With r2SCAN, we obtain for RuPd4 (I4/m, tetragonal) a log moment slope with log volume of 2.72 and a hydrostatic bulk modulus of 181 GPa.
With r2SCAN, we obtain for CsHS2O7 (P-1, triclinic) a shear modulus of 5.9 GPa, a Young's modulus of 15.2 GPa, a Poisson ratio of 0.29, a density of 2.91 g/cm³, a hydrostatic bulk modulus of 11.3 GPa and a universal anisotropy index of 2.1.
With r2SCAN+rVV10, we obtain for Sn3Bi2Sb6 (R-3m, rhombohedral) a reflectance (450 nm) of 84 %, a reflectance (550 nm) of 84 %, a reflectance (633 nm) of 82 % and a reflectance (650 nm) of 82 %.
Calculations on Rb2FeTe3O12 (R-3m, rhombohedral) with r2SCAN yield a formation energy of -1.34 eV/atom.
With r2SCAN, we obtain for Ca3BeON2 (P4/mmm, tetragonal) a formation energy of -1.73 eV/atom.
Calculations on LaNiRhGe2 (P4/nmm) with r2SCAN yield a resistivity times mean free path along worst axis of 66.6 ×10⁻¹⁶ Ω m².
Calculations on Cs2KAlSb2 (Ibam) with r2SCAN+rVV10 yield a theoretical least direct gap with spin-orbit coupling of 1.44 eV.
Calculations on CuPdAsS2 (Cmc21) with r2SCAN yield an elastic constant (C11) of 148 GPa, an elastic constant (C12) of 94.0 GPa, an elastic constant (C13) of 59.3 GPa, an elastic constant (C22) of 156 GPa, an elastic constant (C23) of 61.6 GPa and an elastic constant (C33) of 198 GPa.
Calculations on Hf3Zr3FeGa2 (P-62m, hexagonal) with r2SCAN yield a mean Bader charge (Hf) of 0.81 e, a mean Bader charge (Zr) of 0.93 e, a mean Bader charge (Fe) of -1.96 e and a mean Bader charge (Ga) of -1.62 e.
With r2SCAN, we obtain for LaNiIrGe2 (I-4m2, tetragonal) a reflectance (450 nm) of 47 %, a reflectance (550 nm) of 43 %, a reflectance (633 nm) of 45 % and a reflectance (650 nm) of 44 %.
Calculations on MnVO(PO4) (P-1, triclinic) with r2SCAN+U yield a mean Bader charge (Mn) of 1.54 e, a mean Bader charge (V) of 2.01 e, a mean Bader charge (P) of 3.88 e and a mean Bader charge (O) of -1.49 e.
With r2SCAN, we obtain for Cs2TiO3 (Cmcm) a nearest neighbours (Ti–O) of 1.77 Å and a nearest neighbours (Cs–O) of 2.94 Å.
Calculations on Ba2DyWO6 (C2/m) with r2SCAN+U yield an electron mass (along a) of 0.54 m_e and an electron mass (along b) of 0.55 m_e.
With r2SCAN, we obtain for trigonal KLiSO4 an electron density of states mass of 0.61 m_e, an effective density of conduction states at 300 K of 1.2e+19 per cm³, a distance to the next conduction band of 1.41 eV, a hole mass of 4.8 m_e, a hole density of states mass of 8.2 m_e and an effective density of valence states at 300 K of 5.9e+20 per cm³.
With r2SCAN+U, we obtain for CoMnRuO6 (P42nm, tetragonal) an electrons per atom (filled shells, O 2p) of 4.9 and a band centre from the Fermi level (filled shells, O 2p) of -4.27 eV.
With r2SCAN, we obtain for Co3GeN (Cmcm, orthorhombic) a site moments (N) of -0.06 μB.
With r2SCAN+rVV10, we obtain for C6H6N2O (P21/c) a mean Bader basin volume (C) of 9.2 Å³, a mean Bader basin volume (H) of 4.7 Å³, a mean Bader basin volume (O) of 17.6 Å³ and a mean Bader basin volume (N) of 16.3 Å³.
With r2SCAN shifted to the HSE06 gap, we obtain for LaAsP4 (P21/m, monoclinic) a theoretical onset above band gap of 0.82 eV, an onset of direct absorption at 10 per μm of 2.19 eV, a direct absorption at 589 nm of 9.0 per μm and an efficiency of an ideal solar cell 0.5 μm thick by direct absorption of 9.9 %.
With r2SCAN, we obtain for TlAg3S2 (Pbcn, orthorhombic) a mean Bader charge (Tl) of 0.56 e, a mean Bader charge (Ag) of 0.35 e and a mean Bader charge (S) of -0.80 e.
Calculations on Sr2NiTeO6 (Fm-3m, cubic) with r2SCAN+U yield a quadrupole coupling size (O) of 7.45 MHz and a highest NQR line (O) of 2.24 MHz.
With r2SCAN, we obtain for HfPd6Zn (P4/mmm, tetragonal) a reflectance (450 nm) of 57 %, a reflectance (550 nm) of 59 %, a reflectance (633 nm) of 56 % and a reflectance (650 nm) of 55 %.
With r2SCAN, we obtain for YHf2F11 (Ibam) an energy above hull of 7 meV/atom, a cohesive energy of 6.08 eV/atom, a density of 5.41 g/cm³ and a formation energy with spin-orbit coupling of -4.184 eV/atom.
Calculations on ordered SrTe0.2Se0.8 (I4/m, tetragonal) with HSE06 yield a theoretical least direct gap of 3.23 eV, a theoretical band gap with spin-orbit coupling of 2.70 eV and a theoretical least direct gap with spin-orbit coupling of 3.07 eV.
Calculations on Th2CoSi2 (C2/m, monoclinic) with r2SCAN yield a mean Bader charge (Th) of 1.51 e, a mean Bader charge (Co) of -0.88 e and a mean Bader charge (Si) of -1.07 e.